| compound | space group | functional | result |
|---|---|---|---|
| RbZr4TaO2N4 | P-6m2 | r2SCAN meta-GGA | density 7.83 g/cm³; energy relative to competing phases 124 meV/atom; crystal binding energy relative to isolated atoms 6.71 eV/atom; N(EF) 0.17 per eV per atom |
| rhombohedral HgSn(BO3)2 | R-3, No. 148 | r2SCAN+rVV10 | density 6.64 g/cm³; energy relative to competing phases 1 meV/atom; crystal binding energy relative to isolated atoms 5.38 eV/atom |
| CsNa2Ti30Mo6N39 | P-3 | r2SCAN meta-GGA | density 5.78 g/cm³; crystal binding energy relative to isolated atoms 6.25 eV/atom; N(EF) 0.33 per eV per atom |
| orthorhombic Li15MnO8 | Pmm2, No. 25 | r2SCAN meta-GGA | density 2.05 g/cm³; crystal binding energy relative to isolated atoms 3.84 eV/atom |
| tetragonal Ca3Y2Hf7In2Te5 | I4/mmm, No. 139 | DFT (PBEsol) | density 8.36 g/cm³; energy relative to competing phases 34 meV/atom; N(EF) 0.47 per eV per atom |
| trigonal Ba3P6O6N8 | P-3, No. 147 | r2SCAN+rVV10 | density 4.50 g/cm³; energy relative to competing phases -78 meV/atom; crystal binding energy relative to isolated atoms 5.48 eV/atom |
| hexagonal BaHf12P15 | P-62m, No. 189 | r2SCAN meta-GGA | density 7.55 g/cm³; energy relative to competing phases 113 meV/atom; crystal binding energy relative to isolated atoms 5.89 eV/atom; N(EF) 0.40 per eV per atom |
| trigonal CsY3HfZr4N9 | P3m1, No. 156 | r2SCAN+rVV10 | density 7.13 g/cm³; crystal binding energy relative to isolated atoms 6.73 eV/atom; N(EF) 0.188 per eV per atom |
| Th3Co3Sb4 | I-43d | r2SCAN meta-GGA | density 10.09 g/cm³; energy relative to competing phases 67 meV/atom; crystal binding energy relative to isolated atoms 4.93 eV/atom; N(EF) 0.85 per eV per atom |
| orthorhombic MgTa2O4 | Pnnm, No. 58 | r2SCAN meta-GGA | density 9.63 g/cm³; crystal binding energy relative to isolated atoms 6.86 eV/atom |
| rhombohedral CaTh(BO3)2 | R-3, No. 148 | r2SCAN meta-GGA | density 5.07 g/cm³; energy relative to competing phases 54 meV/atom; crystal binding energy relative to isolated atoms 7.00 eV/atom |
| tetragonal Sc3Zr6Ga2Ge6Te | P-4m2, No. 115 | r2SCAN+rVV10 | density 6.56 g/cm³; energy relative to competing phases 33 meV/atom; crystal binding energy relative to isolated atoms 5.46 eV/atom; N(EF) 0.40 per eV per atom |
| rhombohedral Ho6Ni13Ga3 | R-3m, No. 166 | r2SCAN meta-GGA | density 9.71 g/cm³; energy relative to competing phases 10 meV/atom; N(EF) 0.53 per eV per atom |
| tetragonal CsSc3Pt2Sn | I4/mmm, No. 139 | r2SCAN meta-GGA | density 7.01 g/cm³; energy relative to competing phases 85 meV/atom; crystal binding energy relative to isolated atoms 4.80 eV/atom; N(EF) 0.54 per eV per atom |
| trigonal MgHf12N6S12 | P-31m, No. 162 | r2SCAN meta-GGA | density 8.28 g/cm³; energy relative to competing phases 75 meV/atom; crystal binding energy relative to isolated atoms 6.37 eV/atom; N(EF) 0.36 per eV per atom |
| monoclinic Ag2ZnSiO4 | Pc, No. 7 | r2SCAN+rVV10 | density 6.05 g/cm³; energy relative to competing phases 10 meV/atom; crystal binding energy relative to isolated atoms 4.63 eV/atom |